{"compound": "BaRhPd", "space_group": "Imma, No. 74", "method": "r²SCAN", "remark": "the magnetic order is undecided", "maximum local moment m_max [μB]": 0.35, "magnetization [T]": 0.07, "magnitude of the spin polarisation P at the Fermi energy [%]": 10, "energy of the lowest non-ferromagnetic order relative to the ferromagnetic state [meV per magnetic atom]": 3}